Simulation summary

Formula & Symmetry & System & Functional & Remark & Result \\
\hline
inward diffusion of H at the W(110) surface & - & the most weakly bound atom of an adsorbed layer of 15.8 H atoms/nm² (9 per cell), with the others left on the surface, from its most stable site on the surface to that up to 2.15 Å deep, no tunneling & rev-vdW-DF2 + harmonic transition-state theory & not checked against measurements; rough, as the saddle is mainly a motion of other atoms; the saddle leads to a state with another adatom moved & log10 of the rate constant in s⁻¹ (200 °C) -0.3; log10 of the rate constant in s⁻¹ (300 °C) 2.1; log10 of the rate constant in s⁻¹ (400 °C) 3.7 \\
surface step RuCl* + H* → Ru* + HCl* on the Ru(0001) surface & - & - & rev-vdW-DF2 & this method puts whole depositions too far uphill & reaction energy (each species adsorbed separately) 1.87 eV \\
gaseous Al(N(CH3)2)2F & - & 10 Pa in 100 Pa of N2 & unimolecular rate theory on ωB97M(2)//PBE0-D3(BJ) & the same calculation in ωB97M-V missed its lab check on main-group rates & log10 of the total one-step unimolecular decomposition rate in s⁻¹ (100 °C) -11.7; log10 of the total one-step unimolecular decomposition rate in s⁻¹ (200 °C) -6.4; log10 of the total one-step unimolecular decomposition rate in s⁻¹ (300 °C) -2.9; log10 of the total one-step unimolecular decomposition rate in s⁻¹ (400 °C) -0.4; temperature at which the total one-step unimolecular decomposition rate reaches 0.01 s⁻¹ 330 °C \\
zinc blende Ge$_{0.5}$Si$_{0.5}$ & - & chromium replacing germanium (CrGe), ordered model, neutral, 2 unpaired electrons & r2SCAN + T-matrix and Boltzmann transport & this method missed its lab check; leaves out scattering by the defect's spin or reorientation; the real, disordered material conducts heat much less well & lattice thermal conductivity at 300 K (1e17 defects/cm³) 127 W/(m K); lattice thermal conductivity at 300 K (1e18 defects/cm³) 125 W/(m K); lattice thermal conductivity at 300 K (1e19 defects/cm³) 106 W/(m K); lattice thermal conductivity at 300 K (1e20 defects/cm³) 55.8 W/(m K); lattice thermal conductivity at 300 K (1e21 defects/cm³) 20.1 W/(m K) \\
a-InGaZnO (In:Ga:Zn = 1:1:4) & - & Zn atom (bonded to 4 O; 3.90 Å from the defect) at interstitial H (charge -1; as a hydroxyl; nearest metals Zn at 2.2 Å, Zn at 2.7 Å, In at 2.7 Å, Zn at 2.7 Å and Zn at 2.8 Å) & HSE06 on r2SCAN geometries & such values missed their lab check; a learned potential made the glass; it may ionize in a larger cell; metals trap two of the electrons, and in HSE06 such forms are almost never as stable as charge +1 & quadrupole coupling C_Q of ⁶⁷Zn -13.8 MHz \\
interstitial H near the interfaces of the Hf$_{0.5}$Zr$_{0.5}$O$_2$/SiO$_2$ stack on Si(001) & - & 2.8 Å into the amorphous SiO2 from interface 3, the second interface of SiO2 with Hf0.5Zr0.5O2, bonded to 1 O at charge +1, bonded to 1 Hf at charge -1 & TASK & one site in one model; shallow levels aren't counted & stable charge with the Fermi level at the VBM of Si 1 e; stable charge with the Fermi level at the CBM of Si -1 e \\
La,Si-codoped polar orthorhombic (Pca2_1) Hf$_{0.5}$Zr$_{0.5}$O$_2$ with La on 6.25% and Si on 3.12% of the cation sites and compensating vacancies on 1.56% of the O sites & - & stress-free, one quasi-random Zr15Hf14La2SiO63 cell, single domain, axis 1 the long one and 3 along the polarization as counted from fluorite & r2SCAN & not checked against measurements & piezoelectric constant d33 -1.3 pm/V; piezoelectric constant d31 -2.5 pm/V; piezoelectric constant d32 -2.6 pm/V; piezoelectric constant d15 0.2 pm/V; piezoelectric constant d24 10.3 pm/V; piezoelectric constant d33,f of a clamped film (along c) -3.08 pm/V \\
tantalum mononitride & P-6m2, #187 & silicon replacing nitrogen (SiN) & r2SCAN & - & Bader charge of Si -0.67 e; magnetic moment of Si 0.0 μB; relaxation volume 12.3 Å³; shortest Si-Ta distance 2.34 Å; shortest Si-N distance 2.94 Å \\
reaction Ti(cyclo[CCHCHCHCH])* → Ti* + cyclo[CCHCHCHCH]* on Si-terminated C54-TiSi2(111) precovered with 8.8 Si per nm² & - & 1.36 nm² cell & r2SCAN+rVV10//rev-vdW-DF2 & this method puts whole depositions too far uphill & reaction energy (each species adsorbed separately) 2.05 eV \\
clean Mo(110) & - & C atom (bonded to 3 H and N; one of 3 alike) of intact adsorbed NMe3, coverage 0.89 per nm² & RPBE ΔSCF on r2SCAN+rVV10 geometries & its lab check passed, but had no case like this & core-level C 1s binding energy (from the Fermi level, calibrated to one measured line) 285.77 eV \\
Pca2₁ Hf$_{0.5}$Zr$_{0.5}$O$_2$ with 12.5% Y on cation sites, compensated by vacancies on 3.12% of O sites & - & (111) film at 0% biaxial strain, one quasi-random Hf14Zr14Y4O62 cell & r2SCAN+rVV10 & - & effective coordination number of O 3.4; mean bond length of O 2.146 Å \\
B1-MgO/B1-CaO (110) superlattice & - & 1 and 1 cation planes in turn, stress-free, space group P4/mmm & r2SCAN+rVV10 & not checked against measurements & mean bond length of Mg 2.269 Å; shortest bond of Mg 2.267 Å; effective coordination number of Mg 6; largest displacement of Mg from its ideal site 0.00 Å; mean bond length of Ca 2.269 Å; shortest bond of Ca 2.267 Å \\
anatase TiO2 with 4 Al for Ti and 2 O vacancies in 12 formula units & - & lowest arrangement found, stress-free, space group C2/c, the ideal anatase cell's axes a ≤ b & PBEsol & the same calculation in PBEsol on the r2SCAN+rVV10 structure missed its lab check & optical permittivity along a 4.77; optical permittivity along b 4.63; optical permittivity along c 4.95 \\
gaseous GaHBr2 & - & name: dibromohydridogallium & ωB97X-D3(BJ) & - & Hirshfeld charge on the Ga atom 0.44 e; Hirshfeld charge on the H atom -0.08 e; Hirshfeld charge on each Br atom -0.18 e \\
F-doped silicon oxide (SiOF) with 7 at.% F (amorphous Si$_{36}$F$_8$O$_{68}$ model) & - & one Cl2 molecule, at one cell's lowest site, centred 2.72 Å from the nearest atom of the undisturbed glass, closest contact Cl to O 2.97 Å & PBE0-D3(BJ) on r2SCAN+rVV10 geometries & not checked against measurements; the glass is a bond-switching model & solution energy (from the free gas, negative if bound) -0.43 eV \\
tantalum monocarbide & Fm-3m, #225 & chlorine interstitial (Cl$_\text{i}$), most stable site, Cl takes a site of C and pushes that atom out, Cl next to 6 C and 6 Ta, host C displaced off the lattice sites, Cl taken from Cl2 gas & PBEsol on rescaled r2SCAN geometries & not checked against measurements; the small cell strains the interstitial, raising its energy & solution energy (without zero-point energy) 8.23 eV; solution energy (with zero-point energy from r2SCAN) 8.27 eV \\
c-indium sesquioxide & - & boron interstitial (B$_\text{i}$), charge +3 & HSE06 & - & distance from B to O (the 2 nearest O) 1.47 Å; stretching force constant between B and O (the 2 nearest O) 11.8 eV/Å²; distance from B to O (the 3rd to 4th nearest O) 1.50 Å; stretching force constant between B and O (the 3rd to 4th nearest O) 7.9 eV/Å²; distance from B to In (the nearest In) 2.64 Å; stretching force constant between B and In (the nearest In) 5.5 eV/Å² \\
MoBr on Si-terminated tetragonal MoSi$_2$(112) with 7.3 preadsorbed Si atoms/nm² & - & 1.24 nm² cell & optB88-vdW//rev-vdW-DF2 & the same calculation in rev-vdW-DF2 missed its lab check on clean surfaces; the search may have missed a lower arrangement of the layer & formation energy (against Mo(s), HBr(g) and H2(g)) -1.51 eV; change in adsorption energy from the clean surface (positive if weaker) 0.10 eV \\
Al(C$_2$H$_5$)Br adsorbed on the Al-terminated (110) surface of γ-TiAl & - & - & rev-vdW-DF2 & - & shortest bond from adsorbate Al to surface Ti 2.65 Å; shortest bond from adsorbate Al to surface Al 2.86 Å; shortest bond from adsorbate Br to surface Al 2.52 Å; Al-Br bond length within the adsorbate 2.63 Å; Al-C bond length within the adsorbate 1.99 Å; longest C-H bond length within the adsorbate 1.11 Å \\
wurtzite-structure AlN with 41.7% of its cation sites occupied by Sc & - & (0001) film at 0% biaxial strain, one quasi-random Al28Sc20N48 cell & r2SCAN+rVV10 & - & density 3.414 g/cm³; effective polar phonon frequency (perpendicular to c) 603 cm-1; effective polar phonon frequency (along c) 467 cm-1 \\
amorphous SiO$_2$ with 4.1×10¹⁴ OH/cm² & - & hexafluoroacetylacetone (enol) adsorbed, 1.45 nm² cell & HSE06-D3(BJ)//r2SCAN+rVV10 & not checked against measurements; one patch of a glass that a learned potential made; the slab has a lower form & molecular adsorption energy (negative if bound) -0.84 eV \\
V_O defect in amorphous In-Ga-Zn oxide, In/Ga/Zn = 3/1/2 & - & 168-atom sample no. 6, Fermi level at the conduction band minimum, against ½O2 & HSE06 (relaxed in HSE06) & a learned potential made the glass; not checked against measurements; corrected for the glass's own relaxation; a lower path may be missing & lowest formation energy plus long-range migration barrier (charge +2) 3.10 eV \\
magnesia & Fm-3m, #225 & cerium replacing magnesium (CeMg), in the growth that favours it most, with chemical potentials relative to the elements of -0.3 eV for Ce and -0.03 eV for Mg & r2SCAN with HSE06 band edges & not checked against measurements & formation energy with Fermi level at valence band top (charge +1) -1.38 eV \\
diamond cubic elemental silicon & Fd-3m, #227 & tin–aluminum defect pair (SnSi–AlSi), in its lowest form at each charge & DD-r2SCAN & - & lowest principal value of the elastic dipole (positive if it expands the crystal) (charge 0) 4.9 eV; middle principal value of the elastic dipole (positive if it expands the crystal) (charge 0) 13.0 eV; highest principal value of the elastic dipole (positive if it expands the crystal) (charge 0) 13.0 eV \\
3C-SiC & F-43m & Au on C's site & DD-RSH-CAM & - & distance from the Au atom to its nearest neighbour, Si (charge +3) 2.32 Å; displacement of the Au atom from the lattice site (charge +3) 0.01 Å; distance from the Au atom to its nearest neighbour, Si (charge +2) 2.30 Å; displacement of the Au atom from the lattice site (charge +2) 0.13 Å; distance from the Au atom to its nearest neighbour, Si (charge +1) 2.30 Å; displacement of the Au atom from the lattice site (charge +1) 0.29 Å \\
gas-phase dissociation Ir(Me-amd)(CO)⁺ → Ir(Me-amd)⁺ + CO & - & Me-amd: N,N'-dimethylacetamidinato & ωB97M-V//ωB97X-D3(BJ) & not checked against measurements; far from the other functionals & dissociation energy at 0 K 2.30 eV \\
the gas-phase reaction AlH2(Me-amd) → AlH2(CH3) + CH3NCNCH3 & - & Me-amd: N,N'-dimethylacetamidinate & transition-state theory on CCSD(T)//PBE0-D3(BJ) with Lindemann falloff & the same calculation in ωB97M-V missed its lab check on main-group rates; the saddle lies below the separated products; a bond opens before this saddle, over an unknown barrier & log10 of an upper bound on the rate constant in s⁻¹ (300 °C, in 100 Pa of N2) -9.9 \\
interstitial H at the interfaces of SiO$_2$ with both polar surfaces of 4H-SiC & - & 1.5 Å into the amorphous SiO2 from interface 2, the C face, (000-1), of 4H-SiC against SiO2, bonded to 2 O at charge +1, bonded to 1 O at charge -1, Fermi level at the VBM of 4H-SiC, against H2 molecules & HISS & one site in one model; not checked against measurements & formation energy (charge +1) -1.34 eV \\
RbAu$_5$ & P6/mmm, #191 & r2SCAN structure & r2SCAN + Boltzmann transport with a constant relaxation time & this method missed its lab check on Hall coefficients for a constant mean free path; a component's sign depends on the scattering that is assumed & ordinary weak-field Hall coefficient at 295 K (negative if electron-like) (field along a) 0.598 ×10⁻¹⁰ m³/C; ordinary weak-field Hall coefficient at 295 K (negative if electron-like) (field along c) -2.21 ×10⁻¹⁰ m³/C; ordinary weak-field Hall coefficient at 295 K (negative if electron-like) (averaged over directions) -0.337 ×10⁻¹⁰ m³/C \\
[MoO(O$_2$)$_2$(H$_2$O)$_2$](aq) & - & distorted pentagonal bipyramidal, singlet, ligand bound by 4 O; ligand, in any protonation state: peroxide & B3LYP-D4/C-PCM with no outer waters & - & O-H bond length of the most positive H 0.974 Å; zero-point energy 170.2 kJ/mol; coordination number of Mo 7 \\
gas-phase reaction Hf(iPr)(OMe)3 → Hf(OMe)3 + iPr & - & - & PBE0-D3(BJ) & not checked against measurements & bond dissociation enthalpy at 298 K 265.3 kJ/mol; reaction entropy at 298 K and 1 bar 214 J/(mol K) \\
low-density amorphous structure of InGaZnO$_4$ at 5.53 grams per cubic centimetre & - & O atom (bonded to 2 In, 1 Ga and 1 Zn; 3.26 Å from the defect) at interstitial H (charge -1; as a hydroxyl; nearest metals Ga at 2.4 Å, In at 2.8 Å, In at 2.8 Å, Ga at 2.9 Å and Zn at 2.9 Å) & r2SCAN & not checked against measurements; a learned potential made the glass; it may ionize in a larger cell; metals trap two of the electrons, and in HSE06 such forms are almost never as stable as charge +1; includes a lasting rearrangement of the glass; without the cell's charged background, about 0.2 eV higher per unit of positive charge; with the core hole its sign may differ & initial-state O 1s binding-energy shift (relative to its element's mean in the defect-free film) 0.21 eV; initial-state O 1s binding-energy shift (relative to the same atom without the defect) 0.19 eV \\